Simulation summary

With r2SCAN meta-GGA, we obtain for ZrFe6Ge6 in P6/mmm (no spin) a total energy with respect to the ferromagnetically initialised solution of 658.1 meV per Fe atom.

With DFT (PBEsol), we obtain for D019 SnFe3 in P63/mmc, No. 194 (no spin) (remark: doubtful: it includes the strain energy of another functional's geometry) a total energy with respect to the ferromagnetically initialised solution of 368.5 meV per Fe atom.

With DFT (PBE), we obtain for rhombohedral FeTlO3 in R-3c, No. 167 (spins alternating (0001) planes) (remark: doubtful) a total energy with respect to the ferromagnetically initialised solution of -59.20 meV per Fe atom.

Calculations on orthorhombic Pt3Fe3ScP4 in Amm2, No. 38 (spins alternating (001) planes) with r2SCAN meta-GGA (remark: doubtful: it includes the strain energy of another functional's geometry) yield a total energy with respect to the ferromagnetically initialised solution of 1.39 meV per Fe atom.

Calculations on LuFe2O4 in R-3m (spins alternating (10-10) planes) with optB88-vdW (remark: doubtful: it includes the strain energy of another functional's geometry) yield a total energy with respect to the ferromagnetically initialised solution of -151.3 meV per Fe atom.

Calculations on rhombohedral FeB2N3 in R32, No. 155 (no spin) with HSE06 hybrid DFT (remark: doubtful: it includes the strain energy of another functional's geometry) yield a total energy with respect to the ferromagnetically initialised solution of 410.1 meV per Fe atom.

With r2SCAN meta-GGA, we obtain for SrFe2P4O14 in P-1 (no spin) (remark: doubtful: it includes the strain energy of another functional's geometry) a total energy with respect to the ferromagnetically initialised solution of 1845 meV per Fe atom.

Calculations on MgGeFe4O8 in F-43m (no spin) with r2SCAN meta-GGA (remark: doubtful: it includes the strain energy of another functional's geometry) yield a total energy with respect to the ferromagnetically initialised solution of 1116 meV per Fe atom.

With PW91, we obtain for orthorhombic sodium iron trifluoride in Cmcm, No. 63 (spins alternating (001) planes) (remark: doubtful: it includes the strain energy of another functional's geometry) a total energy with respect to the ferromagnetically initialised solution of -17.53 meV per Fe atom.

Calculations on orthorhombic NbFeLiO4 in Imma, No. 74 (spins alternating (110) planes) with DFT-LDA (remark: doubtful: it includes the strain energy of another functional's geometry) yield a total energy with respect to the ferromagnetically initialised solution of 108.0 meV per Fe atom.

With PBE+U, we obtain for orthorhombic NbFePb2O6 in Pmm2, No. 25 (no spin) (remark: doubtful: it includes the strain energy of another functional's geometry) a total energy with respect to the ferromagnetically initialised solution of 2469 meV per Fe atom.

With DFT (PBEsol), we obtain for monoclinic Fe3Se4 in C2/m (spins alternating (010) planes) (remark: doubtful: it includes the strain energy of another functional's geometry) a total energy with respect to the ferromagnetically initialised solution of 50.41 meV per Fe atom.

Calculations on eta carbide (Fe2C) (spins alternating (001) planes) with DFT (PBE) (remark: doubtful: it includes the strain energy of another functional's geometry) yield a total energy with respect to the ferromagnetically initialised solution of 107.1 meV per Fe atom.

With r²SCAN+rVV10, we obtain for L12 triiron aluminide (spins alternating (111) planes) (remark: doubtful: it includes the strain energy of another functional's geometry) a total energy with respect to the ferromagnetically initialised solution of 367.7 meV per Fe atom.

Calculations on orthorhombic FeGeSi in Ima2, No. 46 (spins alternating (001) planes) with DFT (PBE) (remark: doubtful: it includes the strain energy of another functional's geometry) yield a total energy with respect to the ferromagnetically initialised solution of -27.82 meV per Fe atom.

Calculations on cubic Fe4ZrSr in F-43m, No. 216 (no spin) with TPSS (remark: doubtful: it includes the strain energy of another functional's geometry) yield a total energy with respect to the ferromagnetically initialised solution of 291.9 meV per Fe atom.

With DFT-LDA, we obtain for tetragonal FeZrRbAs2 in I-4m2, No. 119 (spins alternating (110) planes) (remark: doubtful: it includes the strain energy of another functional's geometry) a total energy with respect to the ferromagnetically initialised solution of 55.85 meV per Fe atom.

Calculations on FePd in R-3m (spins alternating (0001) planes) with DFT (PBE) (remark: doubtful: it includes the strain energy of another functional's geometry) yield a total energy with respect to the ferromagnetically initialised solution of 38.69 meV per Fe atom.

With DFT-LDA, we obtain for gamma′-Fe4C (spins alternating (111) planes) (remark: doubtful: it includes the strain energy of another functional's geometry) a total energy with respect to the ferromagnetically initialised solution of 95.63 meV per Fe atom.

Calculations on tetragonal Fe2PBr in P4mm, No. 99 (spins alternating (001) planes) with DFT-LDA (remark: doubtful: it includes the strain energy of another functional's geometry) yield a total energy with respect to the ferromagnetically initialised solution of 13.86 meV per Fe atom.

With rSCAN, we obtain for antiperovskite GaFe3C (no spin) (remark: doubtful: it includes the strain energy of another functional's geometry) a total energy with respect to the ferromagnetically initialised solution of 262.9 meV per Fe atom.

Calculations on ferberite (iron(II) tungstate) in P2/c, No. 13 (no spin) with r2SCAN meta-GGA (remark: doubtful: it includes the strain energy of another functional's geometry) yield a total energy with respect to the ferromagnetically initialised solution of 1152 meV per Fe atom.

With revTPSS, we obtain for cubic lead iron tantalate in Fm-3m, No. 225 (no spin) (remark: doubtful: it includes the strain energy of another functional's geometry) a total energy with respect to the ferromagnetically initialised solution of 492.0 meV per Fe atom.

With LDA+U, we obtain for C2/c ferrous metasilicate clinopyroxene (spins alternating (001) planes) (remark: doubtful: it includes the strain energy of another functional's geometry) a total energy with respect to the ferromagnetically initialised solution of 36.80 meV per Fe atom.

Calculations on Sr2Fe2OS2F2 in I4/mmm (no spin) with DFT (PBEsol) (remark: doubtful: it includes the strain energy of another functional's geometry) yield a total energy with respect to the ferromagnetically initialised solution of 398.7 meV per Fe atom.

Calculations on cubic Fe2Th in Fd-3m, No. 227 (no spin) with WC (remark: doubtful: it includes the strain energy of another functional's geometry) yield a total energy with respect to the ferromagnetically initialised solution of 108.8 meV per Fe atom.

With rSCAN, we obtain for monoclinic FeTh2S5 in C2/c, No. 15 (no spin) (remark: doubtful: it includes the strain energy of another functional's geometry) a total energy with respect to the ferromagnetically initialised solution of 1084 meV per Fe atom.

Calculations on rhombohedral InFe2O4 in R-3m, No. 166 (spins alternating (10-10) planes) with DFT (PBEsol) (remark: doubtful) yield a total energy with respect to the ferromagnetically initialised solution of -185.4 meV per Fe atom.

Calculations on rhombohedral BiPFe2O6 in R3m, No. 160 (spins alternating (10-11) planes) with DFT-LDA (remark: doubtful: it includes the strain energy of another functional's geometry) yield a total energy with respect to the ferromagnetically initialised solution of -17.06 meV per Fe atom.